{"compound": "amorphous InGaZnO4", "system": "Ga atom (bonded to 4 O; 3.20 Å from the defect) at an O vacancy holding one H (charge -1; as H on metal; the missing O was bonded to 2 In and 1 Ga; nearest metals In at 1.9 Å, In at 2.5 Å, Ga at 3.1 Å, Ga at 3.7 Å and Ga at 3.8 Å)", "method": "LAK on r2SCAN geometries", "remark": "such values missed their lab check; a learned potential made the glass; it may ionize in a larger cell; metals trap two of the electrons, and in HSE06 such forms are almost never as stable as charge +1", "quadrupole coupling C_Q of ⁷¹Ga [MHz]": -12.6}
{"compound": "clean Mo(110)", "system": "ordered monolayer of the carboxylic acid C19H38O2 (R-COOH → RCOO* + ½ H2, R = octadecyl), 3.58 molecules/nm², 1 per cell", "method": "rev-vdW-DF2", "remark": "a carboxylate has bent over, and binds through its carbon too", "number of gauche bonds in the tails [per cell]": 0, "mean number of bonds to the surface [per molecule]": 6, "mean bond length from the molecule's O to the surface's Mo [Å]": 2.19, "mean bond length from the molecule's C to the surface's Mo [Å]": 2.44}
{"compound": "pair of neutral Fe and Xe atoms in vacuum", "system": "lowest state found, referenced to the free atoms", "method": "scalar-relativistic Hartree-Fock", "remark": "not checked against measurements", "interaction energy (1.3 Å apart) [eV]": 53.43, "interaction energy (1.4 Å apart) [eV]": 37.56, "interaction energy (1.5 Å apart) [eV]": 26.79, "interaction energy (1.6 Å apart) [eV]": 19.14, "interaction energy (1.8 Å apart) [eV]": 10.30, "interaction energy (2 Å apart) [eV]": 6.097}
{"compound": "w-aluminum nitride", "system": "N-site Se (Se_N), charge state -1, free-carrier scattering neglected, defect concentration 1 × 10²⁰ cm⁻³, directionally averaged", "method": "PBEsol (partly with r2SCAN force constants) + T-matrix and Boltzmann transport", "remark": "the same calculation in r2SCAN missed its lab check on dopants that give free carriers; the defect's scattering is probably a little low", "lattice thermal conductivity at 300 K (free paths limited by boundaries to 20 nm) [W/(m K)]": 23.4, "lattice thermal conductivity at 300 K (free paths limited by boundaries to 100 nm) [W/(m K)]": 42.0, "lattice thermal conductivity at 300 K (free paths limited by boundaries to 1000 nm) [W/(m K)]": 63.6}
{"compound": "O-vacancy defect in a-In-Ga-Zn-O of metal composition In:Ga:Zn = 2:3:1 (atomic)", "system": "simulation cell of 174 atoms, sample ID 4", "method": "DD-PBE0", "remark": "a learned potential made the glass; not checked against measurements; corrected for the glass's own relaxation", "long-range migration barrier from the deepest site (charge +2) [eV]": 1.25}
{"compound": "clean Ru(0001)", "system": "reaction Pt(MeCp)Me3 → C9H15Pt* + H* (dissociative adsorption), cell cross-section 1.01 nm² parallel to the surface", "method": "rev-vdW-DF2//r2SCAN+rVV10", "remark": "r2SCAN+rVV10 missed its lab check on barriers", "activation barrier (from the adsorbed state) [eV]": 0.17, "transition-state energy (relative to the separated reactants) [eV]": -1.22, "reverse barrier [eV]": 0.73, "overall barrier (largest rise from any state to a later one) [eV]": 0.17}
{"compound": "overlayer of (CH3)3CN on Si-terminated Mo3Si(110)", "system": "1.35 nm² of surface per periodic cell", "method": "rev-vdW-DF2", "work function (0.7 per nm²) [eV]": 4.28, "mean Bader charge per adsorbate (0.7 per nm²) [e]": -1.17, "work function (1.5 per nm²) [eV]": 3.97, "mean Bader charge per adsorbate (1.5 per nm²) [e]": -1.19, "work function (2.2 per nm²) [eV]": 3.73, "mean Bader charge per adsorbate (2.2 per nm²) [e]": -1.19}
{"compound": "bare monoclinic HfO2(001)", "system": "surface Hf atom (bonded to 6 O; 0.9 Å below the adsorbate-free surface's top heavy atom) beside reacted HBr (split into Br (on Hf) and H (on O)), coverage 0.95 per nm²", "method": "r2SCAN ΔSCF on r2SCAN+rVV10 geometries", "remark": "its lab check passed, but had no case like this; the surface is metastable, as it has a lower form; other products may be lower; less sure for a transition metal in a compound", "core-level Hf 4f7/2 binding-energy shift (relative to the substrate's own line) [eV]": 0.03, "initial-state part of the Hf 4f7/2 shift (relative to the substrate's own line) [eV]": -0.16, "final-state (screening) part of the Hf 4f7/2 shift (relative to the substrate's own line) [eV]": 0.19}
{"compound": "the reaction RhCl(PF3)2* + B* → Rh(PF3)2* + BCl* on Rh(211)", "method": "RPBE//rev-vdW-DF2", "remark": "a bond is so stretched that an adsorbate may be little more than its pieces; the barrier may be far too high, as the path may not begin at the reactant's lowest pose; the path may not begin at the reactant's pose", "activation barrier from the separately adsorbed reactants [eV]": 1.40}
{"compound": "an isolated pair of neutral Zr and Hg atoms", "system": "lowest electronic state found, positive if the Hg end is positive", "method": "scalar-relativistic r2SCAN", "dipole moment (2.4 Å apart) [D]": -0.80, "dipole moment (2.6 Å apart) [D]": -0.64, "dipole moment (2.8 Å apart) [D]": -0.57}
{"compound": "amorphous indium gallium zinc oxide with an atomic ratio of In:Ga:Zn = 10:1:1", "system": "In atom (bonded to 5 O and 1 H; to 6 O without the defect; 2.13 Å from the defect) at an O vacancy holding two H (charge 0; as two H on metals; the missing O was bonded to 4 In; nearest metals In at 2.1 Å, In at 2.2 Å, In at 2.3 Å, In at 2.3 Å and In at 3.4 Å)", "method": "LAK on r2SCAN geometries", "remark": "such values missed their lab check, which had only other elements; a learned potential made the glass; the sign means little, as η is near 1", "quadrupole coupling C_Q of ¹¹⁵In [MHz]": 212}
{"compound": "4H-SiC", "space_group": "P63mc", "system": "C on Si's site next to a vacancy of Si, 4H polytype, charge -1, spin 3/2, on the hexagonal site of Si and the quasi-cubic site of Si, about Cs symmetry, nucleus: C with 1 C at 1.57 Å and 2 Si at 1.88 to 1.89 Å, with the most spin", "method": "PBEsol on HSE06 geometries", "isotropic ¹³C hyperfine coupling a [MHz]": 30.6, "axial ¹³C hyperfine coupling b (A∥ = a + 2b) [MHz]": 19.3, "net spin on the atom (in its Voronoi cell) [electrons]": 0.646}
{"compound": "Rh ad-cluster of 2 atoms on Pt(111)", "system": "most favorable adsorption geometry found, cluster unreacted with the surface", "method": "RPBE", "remark": "the same calculation in r2SCAN+rVV10 missed its lab check", "binding energy per atom against isolated adatoms (positive if bound) [eV]": 0.26, "energy to detach one atom as an isolated adatom [eV]": 0.53, "energy per atom relative to the bulk metal [eV]": 1.12, "binding energy per atom against free atoms (positive if bound) [eV]": 3.86}
{"compound": "amorphous In-Ga oxide (In:Ga = 1:1)", "system": "In atom (bonded to 6 O; 3.74 Å from the defect) at an O vacancy holding two H (charge 0; as two H on metals; the missing O was bonded to 1 In and 2 Ga; nearest metals Ga at 1.9 Å, Ga at 2.0 Å, In at 2.2 Å, In at 3.2 Å and Ga at 3.2 Å)", "method": "DFT (r2SCAN)", "remark": "not checked against measurements; a learned potential made the glass; with the core hole its sign may differ", "initial-state In 1s binding-energy shift (relative to its element's mean in the defect-free film) [eV]": 0.17, "initial-state In 1s binding-energy shift (relative to the same atom without the defect) [eV]": -0.09}
{"compound": "gaseous C2F6⁻", "system": "doublet, much stretched, anion of: hexafluoroethane", "method": "ωB97X-D3(BJ)", "remark": "the ion is at best metastable", "zero-point energy [eV]": 0.668, "lowest harmonic wavenumber [cm-1]": 46, "highest harmonic wavenumber [cm-1]": 1361}
{"compound": "the reaction SiH2OC(CH3)(CHC(CH3)(O))* → SiHOC(CH3)(CHC(CH3)(O))* + H* on Co/Si-terminated CoSi(100)", "method": "rev-vdW-DF2", "remark": "not checked against measurements", "reaction energy (each species adsorbed separately) [eV]": 0.46}
{"compound": "the gas-phase reaction GeCl3(OPh) → GeCl3 + OPh", "method": "a collision-limit estimate on ωB97M-V//PBE0-D3(BJ)", "remark": "not checked against measurements", "log10 of an upper bound on the high-pressure rate constant in s⁻¹ (200 °C)": -10.8, "log10 of an upper bound on the high-pressure rate constant in s⁻¹ (300 °C)": -5.4, "log10 of an upper bound on the high-pressure rate constant in s⁻¹ (400 °C)": -1.7}
{"compound": "P4mm PbZr0.5Ti0.5O3(001) ferroelectric capacitor with NbO2-terminated SrNbO3(001) top and bottom electrodes in short circuit", "system": "17 cation planes thick, ending in PbO, ordered alloy, cubic perovskite SrNbO3 strained to fit the film, abrupt single-domain model", "method": "TASK on r2SCAN+rVV10 geometries", "remark": "the same calculation in HSE06 missed its lab check; sensitive to spin; carriers spilled into the film in r2SCAN+rVV10, so barriers and fields reflect a pinned band edge, not the interface", "electron barrier (interface that the polarization points away from) [eV]": 0.18, "electron barrier (interface that the polarization points toward) [eV]": -0.43, "hole barrier (interface that the polarization points away from) [eV]": 3.23, "hole barrier (interface that the polarization points toward) [eV]": 3.84}
{"compound": "zinc-blende boron phosphide", "system": "P vacancy, charge state +1, free-carrier scattering neglected, defect concentration 1 × 10²⁰ cm⁻³", "method": "r2SCAN + T-matrix and Boltzmann transport", "remark": "this method missed its lab check on dopants that give free carriers; a lower structure may have been missed; this charge state may not be the stable one", "lattice thermal conductivity at 200 K [W/(m K)]": 230, "lattice thermal conductivity at 400 K [W/(m K)]": 116, "lattice thermal conductivity at 600 K [W/(m K)]": 85.7}
{"compound": "gas-phase reaction SiI2(CH3)2 → SiI2CH2 + CH4", "method": "rev-vdW-DF2//PBE0-D3(BJ)", "remark": "the same calculation in ωB97M-V missed its lab check on main-group barriers", "activation enthalpy at 298 K (one step) [kJ/mol]": 347.2}
{"compound": "a shorted capacitor of wurtzite Al0.67Sc0.33N (0001) between Ti-ended TiN(111) electrodes", "system": "8 cation planes thick, ordered alloy with zigzag chains of the rarer cation, rock-salt TiN strained to fit the film, single domain, with 1/3 N added for each outermost cation at its top interface, polarized toward the top interface", "method": "LDA on r2SCAN+rVV10 geometries", "remark": "not checked against measurements; the electrode is strained by up to 5.6%", "out-of-plane electric field in the film (negative if it opposes the polarization) [MV/cm]": 4.7}
{"compound": "bare TiN(100) surface", "system": "Si atom (in H9NSi3; bonded to 3 H and N) of reacted trisilylamine (rearranged), adsorbed at an areal density of 0.86/nm²", "method": "r2SCAN on r2SCAN+rVV10 geometries", "remark": "other products may be lower", "Bader charge of Si (ground state) [e]": 2.72, "Bader charge of Si (with the core hole, counting its charge) [e]": 1.96, "adsorbate's gain of Bader electrons with the core hole (which overstates the charge transfer)": 0.57}
{"compound": "gas-phase dissociative ionization e⁻ + BHMe2 → BMe2⁺ + H + 2 e⁻", "method": "ωB97M-V//ωB97X-D3(BJ)", "remark": "not checked against measurements", "thermochemical threshold energy at 0 K [eV]": 10.32}
{"compound": "wurtzite AlN with Sc on 25% of the cation sites, with the dopants filling whole columns along c", "system": "stress-free, Al36Sc12N48 cell, uniform polarization reversal through the layered hexagonal structure", "method": "DFT (PBEsol)", "spontaneous polarization (half the charge switched along c) [μC/cm²]": 115.4}